r²SCAN predicts that the (210) surface of cubic LaAlO3 in Pm-3m has a surface energy of 1.71 J m⁻².
r²SCAN predicts that the (10-14) surface plane of ordered Zr0.5Ti0.5N in R-3m, no. 166 has a surface energy of 1.50 J m⁻².
r2SCAN+rVV10 gives the (40-3) surface plane of Co2PdNb4S12 in C2/m, no. 12 (spin-unpolarized) a surface energy of 0.28 J m⁻².
PBEsol gives the (31-3) surface plane of η2-CuAl in C2/m, no. 12 a surface energy of 1.46 J m⁻².
r2SCAN+rVV10 gives the (10-11) surface plane of PbSnTe2 in R-3m, no. 166 a surface energy of 0.40 J m⁻².
r²SCAN predicts that the (100) surface plane of UMoSi in Pnma, no. 62 has a surface energy of 2.18 J m⁻².
r²SCAN gives the (0001) surface plane of ordered EuIn1.5Al0.5 in P3m1, no. 156 a surface energy of 0.83 J m⁻².
r2SCAN+rVV10 predicts that the (211) surface of Cu2BeSnTe4 in I-42m has a surface energy of 0.53 J m⁻².